Calculated properties

| crystal | symmetry | theory | result |
|---|---|---|---|
| MgNiAu6 | P4/mmm | DFT-r2SCAN | permittivity at 633 nm (ε1) -13; permittivity at 633 nm (ε2) 12 |
| La8FeGa2 | C2/m, monoclinic | DFT-r2SCAN | nearest neighbours (La–Fe) 3.01 Å; nearest neighbours (La–Ga) 3.17 Å |
| Er2MgGe2 | P4/mbm | DFT-r2SCAN | resistivity times mean free path along worst axis 45.7 ×10⁻¹⁶ Ω m² |
| SrNi3(CO3)4 | R32, rhombohedral | r2SCAN+U | magnetic moment 0.10 μB per atom |
| TaPtSi | Pnma | DFT-r2SCAN | mean Bader basin volume (Ta) 14.0 Å³; mean Bader basin volume (Pt) 19.8 Å³; mean Bader basin volume (Si) 11.4 Å³ |
| LiCd4Ge5O14(OH) | P-1, triclinic | DFT-r2SCAN | electrons per atom (filled shells, Cd 4d) 9.9; band centre from the valence band top (filled shells, Cd 4d) -5.87 eV; electrons per atom (filled shells, Ge 4s) 0.5; band centre from the valence band top (filled shells, Ge 4s) -7.28 eV; electrons per atom (filled shells, Ge 4p) 1.0; band centre from the valence band top (filled shells, Ge 4p) -4.11 eV |
| Sr2Au3GaAl4 | P-4m2, tetragonal | DFT-r2SCAN | reflectance (450 nm) 55 %; reflectance (550 nm) 63 %; reflectance (633 nm) 70 %; reflectance (650 nm) 71 % |
| C7H11Cl3O | P-1, triclinic | r2SCAN+rVV10 shifted to the HSE06 gap | onset of direct absorption at 1 per μm 5.06 eV; calculated onset above band gap 0.06 eV; onset of direct absorption at 10 per μm 7.05 eV; direct absorption at 589 nm 0.00 per μm; efficiency of an ideal solar cell 0.5 μm thick by direct absorption 0.0 % |